## clean (110) facet of W, tetrakis(dimethylamido)hafnium adsorbed on a full inhibitor layer of isopropanol (bound by iPrOH → C3H7O* + ½ H2; 4.0 per nm²), less one molecule per cell,, 1.48 nm² supercell
r2SCAN+rVV10 results
shortest distance from the molecule's Hf to an inhibitor's H: 3.10 Å
height of the precursor's Hf above the undisturbed layer's top heavy atom: 3.8 Å
net Bader charge of the adsorbed molecule: 0.01 e